First-principles data

orthorhombic CrAsO3 (space group #62) was studied in r²SCAN+U, where its net magnetization equals 0.00 μ_B/atom.

Within DFT (PBE), cubic PtBe (space group #198) is found to have a net magnetization of 0.00 μ_B/atom.

Within r2SCAN meta-GGA, rhombohedral BaLu3ZrN5 (space group #160) is found to have a net magnetization of 0.00 μ_B/atom.

trigonal B7O4 (space group #164) was studied in r²SCAN+rVV10, where its net magnetization equals 0.00 μ_B/atom.